Computed values

Task: estimate the DFT-r2SCAN result for the barium silver gold oxide Ba<sub>4</sub>AgAuO in No. 63.
Answer: wavelength (dip in reflectance) 460 nm and reflectance (dip in reflectance) 21 %

Q: What does DFT-r2SCAN give for the Mg-Ru-Sn compound MgRu<sub>2</sub>Sn in No. 225?
A: The wavelength (dip in reflectance) is 680 nm and the reflectance (dip in reflectance) is 28 %.

Q: What does DFT-r2SCAN give for the scandium aluminum germanide Sc<sub>3</sub>AlGe<sub>2</sub> in No. 71?
A: The wavelength (dip in reflectance) is 500 nm and the reflectance (dip in reflectance) is 40 %.

Q: What does r²SCAN+rVV10 give for the lanthanum iridium sulfide La<sub>5</sub>IrS<sub>4</sub> in No. 87?
A: The wavelength (dip in reflectance) is 550 nm and the reflectance (dip in reflectance) is 17 %.

Task: estimate the DFT-r2SCAN result for TaCo3Ga2 in P-3m1.
Answer: wavelength (dip in reflectance) 460 nm and reflectance (dip in reflectance) 48 %

Q: What does DFT-r2SCAN give for Ag<sub>3</sub>F<sub>3</sub>I in No. 12?
A: The wavelength (dip in reflectance) is 440 nm and the reflectance (dip in reflectance) is 6 %.

Task: estimate the DFT-r2SCAN result for the Zr-Rh-Au compound Zr<sub>6</sub>Rh<sub>5</sub>Au in No. 71.
Answer: wavelength (dip in reflectance) 490 nm and reflectance (dip in reflectance) 33 %

Task: estimate the DFT-r2SCAN result for Cu<sub>2</sub>In<sub>2</sub>PdPtTi<sub>2</sub> in No. 115.
Answer: wavelength (dip in reflectance) 510 nm and reflectance (dip in reflectance) 41 %